{"formula": "Zn2CdSe3", "sg": "Imm2, No. 44", "xc": "HSE", "theoretical bandgap [eV]": 1.98}
{"formula": "PoTeSe4", "sg": "P2/m, No. 10", "case": "+1.8% [100]/[010] shear strain", "xc": "rVV10", "lowest zone-centre optic mode frequency (negative when imaginary) [cm-1]": 16.59}
{"formula": "Al2GaSb3", "sg": "C2221, No. 20", "xc": "r²SCAN", "V/N [A^3/atom]": 29.3}
{"formula": "Al2RhZr", "sg": "P4/mmm, No. 123", "xc": "PET-MAD-S 1.6 (machine-learned potential)", "Hill shear modulus [GPa]": 41.76, "Hill Young's modulus EH [GPa]": 114.3, "C11 [GPa]": 174.8, "C12 [GPa]": 157.4, "C13 [GPa]": 105.2, "C33 [GPa]": 218.6}
{"formula": "Au2LiSbS4", "sg": "I-4, No. 82", "xc": "LDA", "remark": "without LO-TO splitting", "highest phonon wavenumber at q = 0 (without LO–TO splitting) [cm-1]": 413}
{"formula": "TiCo2Si", "sg": "Fm-3m", "xc": "HSE", "remark": "without LO-TO splitting", "highest phonon wavenumber at q = 0 (without LO–TO splitting) [cm-1]": 315}
{"formula": "Z phase (CrTaN)", "case": "+1% (100) biaxial strain", "xc": "HSE", "lowest zone-centre optic mode frequency (negative when imaginary) [cm-1]": 112.1}
{"formula": "Zn2GeSiN4", "sg": "I-42m, No. 121", "xc": "GW (G0W0@r2SCAN)", "theoretical bandgap [eV]": 3.34}
{"formula": "Rb2Zn2H4ClF", "sg": "I4/mmm", "xc": "rVV10", "Hill shear modulus [GPa]": 18.42, "Hill Young's modulus EH [GPa]": 48.32, "C11 [GPa]": 126.6, "C12 [GPa]": -0.61, "C13 [GPa]": 19.96, "C33 [GPa]": 63.98}
{"formula": "Ga4NP3", "sg": "R3m, No. 160", "xc": "HSE", "V/N [A^3/atom]": 18.1}
{"formula": "ZrNi6Si4", "sg": "P-6m2", "xc": "r²SCAN", "V/N [A^3/atom]": 12.0}
{"formula": "Ni3Rh2", "sg": "Immm, No. 71", "case": "ε_biax = -1.5% in the (100) plane, all other strains zero", "xc": "GGA-PBEsol", "remark": "without LO-TO splitting", "highest phonon wavenumber at q = 0 (without LO–TO splitting) [cm-1]": 283}